DFT results

rock-salt TiC(001) / bcc W(110) junction, listed from the bottom up, matched at 5:7 surface cells, strained by up to 1.8%, each crystal's close-packed rows turned from the last one's by 9°; r2SCAN (remark: this method missed its lab check; an idealized interface); work of adhesion per unit area for tungsten atop TiC: 3.70 J m⁻²
hcp Ru(0001) / 4 atomic planes of Mo2N (fcc metal with ordered N in half of its octahedral holes)(001) / hcp Ru(0001) junction, listed from the bottom up, matched at 17:6:17 surface cells, strained by up to 2.3%, each crystal's close-packed rows turned from the last one's by 4° then 4°; PBEsol (remark: the same calculation in r2SCAN missed its lab check; an idealized interface); Wa of the upper Ru/Mo2N interface: 3.73 J m⁻²
the coincidence interface of NiAl(110) with two sheets of graphene, matched at 9:20 surface cells, rotated by 30°, graphene strained by 0.8% and -1.2%; rev-vdW-DF2 (remark: the same calculation in r2SCAN missed its lab check; an idealized interface); work of adhesion: 0.34 J m⁻²
coincidence interface of C54 TiSi2(001) with Ru(0001), matched at 1:3 surface cells, rotated by 29.9°, Ru strained by 2% and 1.4%, with a the shortest axis and c the longest; r2SCAN+rVV10 (remark: the same calculation in r2SCAN missed its lab check; an idealized interface); work of adhesion: 5.53 J m⁻²
hcp/hcp Ti/Ru (0001) heterointerface, listed from the bottom up, matched at 13:16 surface cells, strained by up to 1.1%, each crystal's close-packed rows turned from the last one's by 14°; r2SCAN (remark: this method missed its lab check; an idealized interface); interfacial work of adhesion, Ru overlayer on Ti: 5.00 J m⁻²
Ir(fcc)/W(bcc, 4 ML)/Ir(fcc) stack in the (111)/(110)/(111) orientation, listed from the bottom up, matched at 15:14:15 surface cells, strained by up to 1.8%, each crystal's close-packed rows turned from the last one's by 11° then 11°, the two leads aligned; r2SCAN (remark: this method missed its lab check; an idealized interface); adhesion energy per unit area between the W and the upper Ir: 5.50 J m⁻²
heterophase boundary joining fcc Rh(111) to C2/m-structured CuAl(010), listed from the bottom up, matched at 11:1 surface cells, strained by up to 2.4%, each crystal's close-packed rows turned from the last one's by 5°; r2SCAN (remark: this method missed its lab check; an idealized interface; it has moments that may be an artifact; a lower structure may exist); work of adhesion between bottom Rh and top CuAl: 4.19 J m⁻²
fcc Al(111) / one sheet of graphene / fcc Al(111) junction, listed from the bottom up, matched at 3:4:3 surface cells, strained by up to 0.2%, each crystal's close-packed rows turned from the last one's by 30° then 30°, the two leads twinned, taking the sheet's zigzag rows; vdW-DF-cx (remark: the same calculation in r2SCAN missed its lab check; an idealized interface); work of adhesion (between the graphene and the upper Al): 0.38 J/m²
fcc Cu(111) / Si-terminated fluorite CoSi2(111) junction, listed from the bottom up, matched at 7:3 surface cells, strained by up to 1.4%, each crystal's close-packed rows turned from the last one's by 11°; PBEsol (remark: the same calculation in r2SCAN missed its lab check; an idealized interface); work of adhesion between bottom Cu and top CoSi2: 2.79 J m⁻²
bcc W(110) / 7 atomic planes of N-terminated rock-salt TiN(111) / hcp Ru(0001) junction, listed from the bottom up, matched at 10:9:12 surface cells, strained by up to 3.1%, each crystal's close-packed rows turned from the last one's by 0° then 29°; r2SCAN (remark: this method missed its lab check; an idealized interface); ideal work of adhesion between the TiN layer and the tungsten below it: 4.20 J m⁻²; Wa of the upper Ru/TiN interface: 2.63 J m⁻²
hcp Ru(0001) / I4/mmm Pt2Si(112) junction, listed from the bottom up, matched at 15:4 surface cells, strained by up to 1.9%, close-packed rows parallel; r2SCAN (remark: this method missed its lab check; an idealized interface); work of adhesion between bottom Ru and top Pt2Si: 3.38 J m⁻²
the N-terminated rock-salt TiN(111) / fcc Rh(111) junction, listed from the bottom up, matched at 7:9 surface cells, strained by up to 0.9%, each crystal's close-packed rows turned from the last one's by 19°; RPBE (remark: the same calculation in r2SCAN missed its lab check; an idealized interface); work of adhesion per unit area for rhodium atop TiN: 1.25 J m⁻²
hcp Ru(0001) capped with FeB-type HfSi(010), listed from the bottom up, matched at 12:2 surface cells, strained by up to 1.7%, each crystal's close-packed rows turned from the last one's by 1°; r2SCAN (remark: this method missed its lab check; an idealized interface); work of adhesion between bottom Ru and top HfSi: 3.76 J m⁻²
the hcp Ru(0001) / 4 atomic planes of bcc Ta(110) / hcp Ru(0001) junction, listed from the bottom up, matched at 11:9:11 surface cells, strained by up to 0.1%, each crystal's close-packed rows turned from the last one's by 5° then 5°; PBEsol (remark: the same calculation in r2SCAN missed its lab check; an idealized interface); adhesion energy per unit area between the Ta and the upper Ru: 5.50 J m⁻²
bcc W(110)/C49 ZrSi2(001) interface, listed from the bottom up, matched at 12:3 surface cells, strained by up to 2.2%, each crystal's close-packed rows turned from the last one's by 17°; RPBE (remark: the same calculation in r2SCAN missed its lab check; an idealized interface); work of adhesion between bottom W and top ZrSi2: 3.16 J m⁻²
coincidence interface of Cu(111) with Mo(110), matched at 10:8 surface cells, rotated by 5.3°, Mo strained by 0.3% and -1.7%; r2SCAN+rVV10 (remark: the same calculation in r2SCAN missed its lab check; an idealized interface); work of adhesion: 4.22 J m⁻²
bcc Mo(110) / δ-Ni2Si(010) junction, listed from the bottom up, matched at 9:2 surface cells, strained by up to 2.4%, each crystal's close-packed rows turned from the last one's by 6°; PBEsol (remark: the same calculation in r2SCAN missed its lab check; an idealized interface); work of adhesion between bottom Mo and top Ni2Si: 4.36 J m⁻²
B20 CoSi(001) / one sheet of graphene / B20 CoSi(001) junction, listed from the bottom up, matched at 4:15:4 surface cells, strained by up to 1.5%, each crystal's close-packed rows turned from the last one's by 7° then 7°, taking the sheet's zigzag rows; rev-vdW-DF2 (remark: the same calculation in r2SCAN missed its lab check; an idealized interface; a lower structure may exist); work of adhesion (between the graphene and the upper CoSi): 0.43 J/m²
hcp Ru(0001) / C2/m CuAl(010) junction, listed from the bottom up, matched at 11:1 surface cells, strained by up to 2.7%, each crystal's close-packed rows turned from the last one's by 5°; PBEsol (remark: the same calculation in r2SCAN missed its lab check; an idealized interface; a lower structure may exist); work of adhesion between bottom Ru and top CuAl: 4.31 J m⁻²
the coincidence interface of Cu(111) with Al-terminated α-Al2O3(0001), matched at 13:4 surface cells, rotated by 13.9°, Al2O3 strained by -4.2% and -4.2%; r2SCAN (remark: this method missed its lab check; an idealized interface; the partner is strained, as a thick film wouldn't be); work of adhesion: 1.06 J m⁻²; work of separation along the original interface plane, each face keeping its interfacial atoms: 1.70 J m⁻²
the fcc Cu(111) / B20 CoSi(001) junction, listed from the bottom up, matched at 14:4 surface cells, strained by up to 0.5%, each crystal's close-packed rows turned from the last one's by 8°; PBEsol (remark: the same calculation in r2SCAN missed its lab check; an idealized interface); work of adhesion between bottom Cu and top CoSi: 3.01 J m⁻²
coincidence interface of C54 TiSi2(001) with Si-terminated 3C-SiC(111), matched at 3:7 surface cells, rotated by 10.7°, SiC strained by 1.6% and 1%, with a the shortest axis and c the longest; r2SCAN+rVV10 (remark: the same calculation in r2SCAN missed its lab check; an idealized interface; its electronic or magnetic state is unsure); work of adhesion: 3.23 J m⁻²; work of separation along the original interface plane, each face keeping its interfacial atoms: 3.27 J m⁻²
the coincidence interface of Cu(111) with Ta-terminated WC-type TaN(0001), matched at 4:3 surface cells, rotated by 30°, TaN strained by -0.6% and -0.6%; r2SCAN+rVV10 (remark: the same calculation in r2SCAN missed its lab check; an idealized interface); work of adhesion: 4.48 J m⁻²
(111)/(010) interphase boundary between fcc iridium and MnP-structure PtSi, listed from the bottom up, matched at 15:3 surface cells, strained by up to 2.9%, each crystal's close-packed rows turned from the last one's by 4°; r2SCAN (remark: this method missed its lab check; an idealized interface); work of adhesion between bottom Ir and top PtSi: 3.65 J m⁻²
Mo(110)/Rh(111) bcc/fcc interface, listed from the bottom up, matched at 5:6 surface cells, strained by up to 2.2%, each crystal's close-packed rows turned from the last one's by 19°; r2SCAN (remark: this method missed its lab check; an idealized interface; it has moments that may be an artifact); interfacial work of adhesion, Rh overlayer on Mo: 4.82 J m⁻²
the coincidence interface of Ru(0001) with Si-terminated 3C-SiC(111), matched at 4:3 surface cells, rotated by 30°, SiC strained by 1.4% and 1.4%; r2SCAN+rVV10 (remark: the same calculation in r2SCAN missed its lab check; an idealized interface); work of adhesion: 4.69 J m⁻²
the fcc Ir(111) / CsCl-type RuAl(110) junction, listed from the bottom up, matched at 15:8 surface cells, strained by up to 1.7%, close-packed rows parallel; r2SCAN (remark: this method missed its lab check; an idealized interface; it has moments that may be an artifact); work of adhesion between bottom Ir and top RuAl: 4.76 J m⁻²
C49 ZrSi2(001) / 4 atomic planes of hcp Ru(0001) / C49 ZrSi2(001) junction, listed from the bottom up, matched at 4:17:4 surface cells, strained by up to 2.5%, each crystal's close-packed rows turned from the last one's by 10° then 10°; r2SCAN (remark: this method missed its lab check; an idealized interface); work of adhesion per unit area between ruthenium and the upper ZrSi2 crystal: 3.59 J m⁻²
coincidence interface of Ru(0001) with Ti-terminated TiN(111), matched at 16:13 surface cells, rotated by 13.9°, TiN strained by 0.3% and 0.3%; RPBE (remark: the same calculation in r2SCAN missed its lab check; an idealized interface); work of adhesion: 4.44 J m⁻²
Ti-terminated rock-salt TiN(111)/fcc Ir(111) interface, listed from the bottom up, matched at 13:16 surface cells, strained by up to 0.4%, each crystal's close-packed rows turned from the last one's by 14°; RPBE (remark: the same calculation in r2SCAN missed its lab check; an idealized interface); work of adhesion per unit area for iridium atop TiN: 5.04 J m⁻²
coincidence interface of Ru(0001) with β-Si3N4(0001), matched at 25:3 surface cells, rotated by 30°, Si3N4 strained by 2.6% and 2.6%; r2SCAN+rVV10 (remark: the same calculation in r2SCAN missed its lab check; an idealized interface); work of adhesion: 3.16 J m⁻²
Si-terminated fluorite CoSi2(111) / CsCl-type RhAl(110) junction, listed from the bottom up, strained by up to 2%, each crystal's close-packed rows turned from the last one's by 9°; r2SCAN (remark: this method missed its lab check; an idealized interface); work of adhesion (WoA) at the bottom CoSi2/top RhAl interface: 2.60 J m⁻²